Computed values

dinickel phosphide (space group Fm-3m) by GGA-PBEsol => electrical resistivity at 300 K 9.3 μΩ·cm [experiment: Ni2P (P-62m): resistivity = 32 μΩ cm (293 K)]
L12 NbRh3, -3% equibiaxial strain in (111) by PET-OMat-S (machine-learned potential) => lowest optical phonon frequency at Γ (imaginary shown as negative) 140.8 1/cm
V5Pt (space group Cmmm), at the lattice parameters of V5Ni by PBEsol+DMFT => highest long-lived on-site d-electron moment in the paramagnetic (PM) phase 0.186 μB, highest instantaneous on-site magnetic moment of the d electrons 1.894 μB, quasiparticle mass enhancement 1.242
Ga4Al2Sb3As3 (space group P-4m2) by r²SCAN => calculated min. direct gap 0.577 eV
YInSTe (space group R3m) by GGA-PBEsol => second-order elastic constant C13 24.66 GPa, second-order elastic constant C33 41.84 GPa, second-order elastic constant C44 17.44 GPa, Poisson's ratio (Hill) 0.288, polycrystalline longitudinal elastic wave velocity vl 3.259 km/s, transverse acoustic velocity vT in polycrystalline form 1.777 km/s
SrCaZnTe3 (space group Cmcm) by GGA-PBEsol => effective mass of electrons 0.35 m₀
CaLi2As2 (space group P-3m1), at the lattice parameters of CaCu2As2 by AM05 => electronic density of states near the Fermi level (within about 0.2 eV) 0.760 states/eV per atom
B1 calcium oxide, shear strain of +5.4% between the [110] and [001] directions by r²SCAN => mean nearest-neighbor separation 2.398 angstrom, smallest first-neighbour distance of oxygen 2.398 angstrom, distance from oxygen to the furthest atom in its first coordination sphere 2.398 angstrom
Al4SnSiS2 (space group I-4) by GGA-PBEsol => effective mass of electrons 0.33 m₀
W2Co3Al (space group Cmmm), at the lattice parameters of Ti2Co3Al by GGA-PBEsol => magnetization M 0.11 μB per atom
Y3PdAg2 (space group P-3m1) by r²SCAN => volume 23.0 Å³/atom
Ag2ScGaSe2Te2 (space group C2) by HSE (remark: without LO-TO splitting) => highest phonon wavenumber at q = 0 (without LO–TO splitting) 276 1/cm